Simulation summary

At the r2SCAN+rVV10 level, O and Sn on each other's sites in Sn3O4 in P21/c (charge: 0) (remark: ends as another defect, in which an exchanged atom lies far from the site that it was given) shows a defect formation energy E_form of a closely spaced antisite pair of 9.61 eV.

At the r²SCAN level, a pair of Nb_Se and Se_Nb antisite defects in niobium selenide Nb₅Se₄ in #87 (charge: 0) (remark: ends as another defect, in which an exchanged atom lies far from the site that it was given) shows a defect formation energy E_form of a closely spaced antisite pair of 2.82 eV.

At the r²SCAN level, a pair of Al_Zn and Zn_Al antisite defects in intermetallic YZnAl in #194 (charge: 0) shows a defect formation energy E_form of a closely spaced antisite pair of 0.02 eV.

According to r2SCAN+rVV10, a pair of Sr_Zn and Zn_Sr antisite defects in strontium zinc antimonide SrZn₂Sb₂ in #164 (charge: 0) (remark: ends as another defect, in which an exchanged atom lies far from the site that it was given) has a defect formation energy E_form of a closely spaced antisite pair of 2.63 eV.

At the r²SCAN level, a pair of Ag_P and P_Ag antisite defects in silver phosphide Ag₃P₁₁ in #8 (charge: 0) (remark: ends as another defect, in which an exchanged atom lies far from the site that it was given) shows a defect formation energy E_form of a closely spaced antisite pair of 2.63 eV.

According to r2SCAN+U, a pair of O_P and P_O antisite defects in CrVO4-type titanium(III) orthophosphate (charge: 0) (remark: ends as another defect, in which an exchanged atom lies far from the site that it was given) has a defect formation energy E_form of a closely spaced antisite pair of 11.10 eV.

At the r²SCAN level, Ag and Mg on each other's sites in SrMg2Ag in Cmcm (charge: 0) shows a defect formation energy E_form of a closely spaced antisite pair of 0.88 eV.

At the r2SCAN+rVV10 level, a pair of Cu_Sn and Sn_Cu antisite defects in copper tin telluride Cu₂SnTe₃ in #44 (charge: 0) shows a defect formation energy E_form of a closely spaced antisite pair of 0.96 eV.

According to r²SCAN, Cr and Ge on each other's sites in ScCr6Ge6 in Amm2 (charge: 0) has a defect formation energy E_form of a closely spaced antisite pair of 2.01 eV.

At the r²SCAN level, a pair of K_Li and Li_K antisite defects in KLiWO₄·H₂O in #61 (charge: 0) (remark: ends as another defect, in which an exchanged atom lies far from the site that it was given) shows a defect formation energy E_form of a closely spaced antisite pair of 1.78 eV.

According to r2SCAN+rVV10, a pair of Te_Zn and Zn_Te antisite defects in Zn₄TeSe₃ in #160 (charge: 0) has a defect formation energy E_form of a closely spaced antisite pair of 4.47 eV.

At the r²SCAN level, a pair of Ca_Sn and Sn_Ca antisite defects in intermetallic CaIrSn₂ in #63 (charge: 0) shows a defect formation energy E_form of a closely spaced antisite pair of 2.18 eV.

According to r²SCAN, a pair of Mg_Y and Y_Mg antisite defects in intermetallic Y₅Mg₈Cu₅ in #51 (charge: 0) has a defect formation energy E_form of a closely spaced antisite pair of 0.78 eV.

At the r2SCAN+U level, a pair of Mo_Sn and Sn_Mo antisite defects in tin molybdenum oxide Sn₂MoO₆ in #136 (charge: 0) shows a defect formation energy E_form of a closely spaced antisite pair of -0.10 eV.

According to r²SCAN, a pair of P_Se and Se_P antisite defects in Ag₃PSe₄ in #31 (charge: 0) has a defect formation energy E_form of a closely spaced antisite pair of 2.83 eV.

At the r2SCAN+rVV10 level, a pair of As_Bi and Bi_As antisite defects in Bi₃AsTe₆ in #160 (charge: 0) shows a defect formation energy E_form of a closely spaced antisite pair of -0.21 eV.

According to r²SCAN, a pair of Ga_Sr and Sr_Ga antisite defects in strontium hexagallate (SrGa₁₂O₁₉) in #194 (charge: 0) (remark: ends as another defect, in which an exchanged atom lies far from the site that it was given) has a defect formation energy E_form of a closely spaced antisite pair of 4.50 eV.

According to r²SCAN, a pair of Cd_Mg and Mg_Cd antisite defects in magnesium cadmium zinc oxide Mg₃₀CdZnO₃₂ in #123 (charge: 0) has a defect formation energy E_form of a closely spaced antisite pair of -0.11 eV.

According to r2SCAN+rVV10, a pair of Ge_Sr and Sr_Ge antisite defects in Sr₂GeSe₄ in #40 (charge: 0) has a defect formation energy E_form of a closely spaced antisite pair of 2.72 eV.

According to r²SCAN, a pair of Mo_Se and Se_Mo antisite defects in molybdenum selenide Mo₁₅Se₁₉ in #176 (charge: 0) (remark: ends as another defect, in which an exchanged atom lies far from the site that it was given) has a defect formation energy E_form of a closely spaced antisite pair of 3.77 eV.

According to r²SCAN, a pair of As_Hf and Hf_As antisite defects in hafnium diarsenide (HfAs₂) in #62 (charge: 0) has a defect formation energy E_form of a closely spaced antisite pair of 3.22 eV.

At the r²SCAN level, a pair of Hf_N and N_Hf antisite defects in c-trihafnium tetranitride (charge: 0) (remark: ends as another defect, in which an exchanged atom lies far from the site that it was given) shows a defect formation energy E_form of a closely spaced antisite pair of 16.36 eV.

According to r2SCAN+rVV10, a pair of Ag_Au and Au_Ag antisite defects in double perovskite Cs₂AgAuCl₆ in #139 (charge: 0) has a defect formation energy E_form of a closely spaced antisite pair of 0.37 eV.

According to r²SCAN, a pair of Bi_Sr and Sr_Bi antisite defects in strontium bismuth oxide Sr₂Bi₂O₇ in #74 (charge: 0) has a defect formation energy E_form of a closely spaced antisite pair of 3.47 eV.